HfO2/Si(001), model's 17 Hf atoms bonded to six O in the amorphous HfO2 in a stack; PBEsol on HSE06 geometries (remark: atoms' shifts narrowly missed their lab check; one small model of the interface; the frozen core made Hf's shifts 21% too large in test molecules); average initial-state hafnium 4f core-level binding energy shift with respect to the mean line position within the amorphous HfO2 -0.06 eV; min. initial-state Hf 4f CLS (vs. a-HfO2 interior average) -0.48 eV; maximum initial-state Hf 4f binding energy minus the corresponding average inside the amorphous HfO2 0.29 eV
amorphous HfO2 surface bearing 6.7 OH groups per nm², reaction HfCl4 → HfCl3* + Cl* at a full inhibitor layer of (dimethylamino)trimethylsilane (bound by SiMe3(NMe2) + H* → SiC3H9* + C2H7N; 2.5 per nm²), less one molecule per cell,, 10 Pa gas pressure, 1.19 nm² cell; transition-state theory on r2SCAN+rVV10 (remark: not checked against measurements; an unconfirmed saddle; one patch of a glass that a learned potential made; with estimated vibrations); Arrhenius activation energy referenced to the adsorbed state at 250 °C 0.99 eV; log₁₀ of the Arrhenius prefactor for the surface reaction starting from the adsorbed state, in s⁻¹, at 250 °C 12.7; base-10 logarithm of the unimolecular rate constant from the adsorbed state in s⁻¹ at 250 °C 3.2; log10 of the site-normalized forward reaction rate in s⁻¹ at 250 °C, treating the reaction as irreversible 3.1
formation of OH* and C* from COH* on the Si-terminated (021) facet of TiSi2 in the C49 structure (axis convention a < c < b); RPBE//rev-vdW-DF2 (remark: not checked against measurements); ΔrE for separately adsorbed species -1.73 eV
gas-phase dissociation InF3(thf) → InF2(thf) + F, thf: tetrahydrofuran; r2SCAN-D4//ωB97X-D3(BJ) (remark: not checked against measurements); bond dissociation energy D_0 4.65 eV
diamond cubic silicon, fluorine-platinum pair (F_i–Pt_Si), net charge +1, Cs with pseudo-C3v symmetry; DFT (r2SCAN) (remark: further local modes may be missing); F-Si bond distance at the defect in the 64-site cell with one k-point 1.623 Å; total spin magnetic moment 0 μB
SiIN(CH3)2 adsorbed on Si-terminated TaSi2(10-12); rev-vdW-DF2; nearest surface Si distance from adsorbate N 1.95 Å; nearest-neighbor distance from adsorbate Si to surface Si 2.49 Å; nearest surface Ta distance from adsorbate Si 2.61 Å; C-N bond length of the adsorbed species 1.48 Å; N-Si bond length of the adsorbed species 1.93 Å; Si-I bond length of the adsorbed species 2.55 Å
amorphous SiO2 with 4.1 OH per nm², reaction O-H* + Ru(C6H6)(chd) → O-Ru(chd)(C6H6·H)* (Ru(C6H6)(chd) = (benzene)(1,3-cyclohexadiene)ruthenium), 1.45 nm² cell, gas at 10 Pa; transition-state theory on optB88-vdW//r2SCAN+rVV10 (remark: r2SCAN+rVV10 missed its lab check on sticking probabilities; a lower path may exist; one patch of a glass that a learned potential made; the product can fall back, so it assumes a further step that takes 1 s; the slab has a lower form; with estimated vibrations); log₁₀ of the net reaction rate per surface site (s⁻¹) at 150 °C, side reactions ignored -11.7; log₁₀ of the net reaction rate per surface site (s⁻¹) at 250 °C, side reactions ignored -12.1; log₁₀ of the net reaction rate per surface site (s⁻¹) at 350 °C, side reactions ignored -12.6; log₁₀ of the net reaction rate per surface site (s⁻¹) at 450 °C, side reactions ignored -12.9
[TaOCl(OH)4]²⁻ dianion in the aqueous phase, distorted octahedral structure, 2S + 1 = 1; ωB97M-V/SMD//B3LYP-D4 with no outer waters; Wiberg bond order of the Ta–Cl bond 0.26; Wiberg index of the tantalum–oxo bond 1.64; Ta–OH Wiberg bond index 0.68
SiF overlayer on Pt(111), A = 1.29 nm²; optB88-vdW//rev-vdW-DF2 (remark: the surface itself rearranges; at best metastable in rev-vdW-DF2; may be far too high, as forms that rebuild the surface were set aside); mean formation energy per adsorbate at 9.3 per nm², referenced to HF(g), SiH4(g) and H2(g) -2.74 eV; mean formation energy per adsorbate at 10.1 per nm², referenced to HF(g), SiH4(g) and H2(g) -2.60 eV
binding of C2H4O2 to [Sb(OH)3] in water to give [Sb(C2H3O2)(OH)2(H2O)], ligand, in any protonation state: acetate; DLPNO-CCSD(T)/CBS//B3LYP-D4 plus ωB97M-V/SMD solvation with no outer waters (remark: not checked against measurements, and ωB97M-V/SMD's mean absolute error on binding constants is 8.1 log units); log_10 K (25 °C) -2.7
rutile TiO2 with 2 Al for Ti and 1 O vacancy in 8 formula units, lowest arrangement found, (101) film clamped to the lattice of RuO2, space group P1; r2SCAN+rVV10 (remark: not checked against measurements); O character of the VBM 0.98; normalised weight w_Ti at the conduction band edge 0.89; normalised weight w_O at the conduction band edge 0.09
fluorinated bixbyite In2O3(111), F areal density 3.4 × 10¹⁴ cm⁻², reaction In* + 3 F* + CH3OH(g) → In vacancy + InF2(OCH3)(g) + HF(g) at a top In atom (originally bonded to 3 O and 3 F), cell area 1.78 nm²; RPBE//r2SCAN+rVV10 (remark: r2SCAN+rVV10 missed its lab check on which materials etch); overall reaction energy, normalised to the number of atoms removed 4.19 eV
interstitial H atom near the interface of Al0.25Ga0.75N strained in-plane to GaN(0001), 0.1 Å into the Al0.25Ga0.75N from interface 2, the N face, (000-1), of GaN against Al0.25Ga0.75N, bonded to 1 Ga + 1 N at charge +1, bonded to 1 Al + 2 Ga at charge -1; hybrid DFT (HSE06) (remark: one site in one model; this method missed its lab check); isotropic H-1 hyperfine coupling constant of the atom with the largest spin density, charge state 0 1187.8 MHz
IGZO (P2/m, #10), fluorine-aluminum pair (F_i–Al_Ga), Ga and Zn ordered in rows, charge 0, spin 1/2, about C1 symmetry, nucleus: O with 1 Ga at 1.83 Å, 1 Al at 2.07 Å and 1 Zn at 2.20 Å, with the most spin; hybrid DFT (HSE06); isotropic hyperfine parameter a for ¹⁷O -45.8 MHz; uniaxial hyperfine constant b of the oxygen-17 nucleus (A∥ = a + 2b) -111 MHz; ¹⁷O nuclear quadrupole coupling e²Qq/h -11.1 MHz; ηQ 0.38; ∫(ρ↑ − ρ↓) dV over the atom's Voronoi cell 0.702 electrons; s-orbital spin population in the atom's PAW sphere 0.011 electrons
pseudomorphic Pd on Au(111); DFT (PBEsol) (remark: the same calculation in r2SCAN+rVV10 missed its lab check on wetting); incremental formation energy per atom of layer 1 vs. unstrained bulk metal (negative values indicate wetting) 0.27 eV; formation energy per atom of monolayer 2 relative to the unstrained bulk metal 0.13 eV; formation energy per atom of monolayer 3 relative to the unstrained bulk metal 0.04 eV; areal energy cost of depositing the first monolayer from the bulk metal (negative if favorable) 0.60 J/m²; Eb per atom at 1 ML vs. free atoms (positive = bound) 4.17 eV; energy per atom to bury the first monolayer beneath the top substrate layer -0.40 eV
gaseous tris(dimethylamido)indium (In(NMe2)3), C atom (bonded to 3 H and N; one of 6 alike), isolated-molecule calculation; r2SCAN+rVV10; shortest C-H bond distance 1.09 Å; longest C–H bond length 1.10 Å; C-N bond distance 1.45 Å
HBr adsorbate on the clean (0001) surface of titanium, 0.84 intact molecules per nm²; rev-vdW-DF2 (remark: the same calculation in r2SCAN+rVV10 missed its lab check; the program warned about an electronic state; at best metastable, as a reacted form is lower in r2SCAN+rVV10); E_ads (negative for stable adsorption) -0.46 eV
wurtzite aluminum nitride, arsenic at the nitrogen position (As_N), charge +2, spin 1, about Cs symmetry, nucleus: As with 4 Al at 2.31 to 2.49 Å, part of the defect and with the most spin; hybrid DFT (HSE06) (remark: the isotropic part lacks core polarization; in a test radical the isotropic part was over 25% off the all-electron value); arsenic-75 hyperfine tensor eigenvalue with the smallest absolute value 117 MHz; ⁷⁵As principal hyperfine coupling constant of intermediate magnitude 117 MHz; ⁷⁵As A-tensor principal value A3 (ordered by increasing magnitude) -199 MHz
SiF2I(a) → SiFI(a) + F(a) on the Si-terminated (111) face of NiSi2; r2SCAN+rVV10//rev-vdW-DF2 (remark: not checked against measurements); ΔrE for separately adsorbed species 0.25 eV
the reaction Ni(NO)* → Ni* + NO* on Ni/Si-terminated NiSi(111); optB88-vdW//rev-vdW-DF2 (remark: this method puts whole depositions too far uphill); ΔrE for separately adsorbed species -0.80 eV
one Pb atom on free-standing monolayer 1H-TaS2 with one S vacancy in the upper face; RPBE on rev-vdW-DF2 geometries (remark: the same calculation in r2SCAN+rVV10 missed its lab check); depth of the deepest binding site below the free-atom energy (positive if bound) 2.77 eV; ΔETS for atom permeation, referenced to the gas-phase atom 3.14 eV; lowest-energy-site energy with respect to an adatom on the pristine monolayer 0.23 eV; ETS for penetration vs. adatom on the pristine sheet 6.13 eV
bond scission of adsorbed HCOOH that gives COOH* and H* on ruthenium (10-15); rev-vdW-DF2 (remark: not checked against measurements); ΔrE for separately adsorbed species -0.53 eV
wz-GaN:Mg,Zr with 4.17% Mg and 4.17% Zr as percentages of all cation sites, zero external stress, random alloy modelled by one Ga44Mg2Zr2N48 SQS; DFT (PBEsol) (remark: not checked against measurements); clamped static relative permittivity perpendicular to the c axis 10.39; low-frequency dielectric constant for E ∥ c, clamped cell 11.81
Cp adsorbed on Ir(211); rev-vdW-DF2 (remark: this method missed its lab check); energy of formation from CH4(g) and H2(g) 3.14 eV
amorphous Ta2O5 surface bearing 4.7 OH groups per nm², reaction [C2H5O]* + Ru(tmm)(CO)3 → [C2H5O]Ru(tmm)(CO)2* + CO (Ru(tmm)(CO)3 = tricarbonyl(trimethylenemethane)ruthenium) at a full inhibitor layer of ethanol (bound by EtOH + OH* → C2H5O* + H2O; 4.7 per nm²), supercell area of 1.27 nm²; HSE06-D3(BJ)//r2SCAN+rVV10 (remark: not checked against measurements; from a constrained structure, not a true saddle; one patch of a glass that a learned potential made; the slab has a lower form; the true top may be higher); transition-state energy referenced to the reactants at infinite separation 1.71 eV; activation barrier relative to the adsorbed state 2.26 eV
reaction 2 Ni(Me-amd)2(g) + 1/2 Si2H6(g) → Ni2Si(s) + 4 CH3CHNCH3(g) + 4 HCN(g) + 7/2 H2(g), Me-amd: N,N'-dimethylacetamidinate; r2SCAN+rVV10//rev-vdW-DF2 (remark: this method missed its lab check, putting depositions too far uphill); electronic energy of reaction 4.73 eV; reaction free energy at 200 °C with each gas at 1 bar -2.43 eV; reaction free energy at 300 °C with each gas at 1 bar -3.71 eV; reaction free energy at 400 °C with each gas at 1 bar -4.99 eV
free pair of neutral beryllium and nitrogen atoms, lowest unrestricted SCF solution located; scalar-relativistic r2SCAN; S² expectation value at an internuclear distance of 0.6 Å 0.75; S² expectation value at an internuclear distance of 0.7 Å 0.75; S² expectation value at an internuclear distance of 0.8 Å 0.76; S² expectation value at an internuclear distance of 0.9 Å 0.76; S² expectation value at an internuclear distance of 1 Å 0.76; S² expectation value at an internuclear distance of 1.1 Å 0.76
pentatitanium trisilicide (P63/mcm, #193), (10-10) surface, outer planes as cut: Ti2/Ti2/Si2/Si2 at depths of 0.0/0.5/0.9/2.3 Å; rev-vdW-DF2 (remark: not checked against measurements); work function φ 3.9 eV [lab value: Ti5Si3 (P63/mcm): work function = 3.71 eV]
EtCOOH adsorbed on amorphous Al2O3 with 7.2 OH per nm², 0.90 intact molecules per nm²; ωB97M-V//r2SCAN+rVV10 (remark: not checked against measurements; one small patch, and a learned potential made the glass; the surface is metastable, as it has a lower form); E_ads (negative for stable adsorption) -1.42 eV
an As dangling bond (backed by one As, one Ga and one In) with S in place of the As near the interface of Al2O3 on As-terminated In0.5Ga0.5As(001), 0.9 Å into the In0.5Ga0.5As from interface 1, the upper As-terminated (001) face of In0.5Ga0.5As against Al2O3; hybrid DFT (HSE06) (remark: one site in one model); net spin moment of the cell at charge -2 0.00 μB; minimum bond length at the S atom (S–Ga bond), charge state -2 2.278 Å; Q(S) from IAO analysis, charge state -2 -0.44 e
8-formula-unit anatase TiO2 cell containing 1 substitutional Gd_Ti and 1 interstitial H_i, stress-free P1 structure, lowest-energy arrangement identified, parent anatase axes, a ≤ b; DFT (LDA) (remark: not checked against measurements; the cell is polar, so this may be a frozen ferroelectric's response; includes local shifts around the defects); ionic dipole moment per unit volume from formal charges 6.3 μC cm⁻²
tetragonal (P42/nmc) phase of HfO2 doped with Sr on 3.12% of cation sites, with 1.56% of the O sites vacant for charge compensation, -2% biaxial strain relative to the polar phase's (001) plane, lowest-energy orientation for this phase, one Hf31SrO63 SQS cell; r2SCAN+rVV10 (remark: this method missed its lab check; the tetragonal cell is distorted, and is tetragonal only on average; linear only in small fields); mean static relative permittivity at constant strain 30.4; strain-clamped static relative permittivity normal to the film, fourfold axis perpendicular to the film normal 40.0; ε_min^S (static, smallest principal value) 23.2; middle principal static relative permittivity at fixed strain 26.6; largest principal low-frequency dielectric constant, clamped (fixed strain) 41.5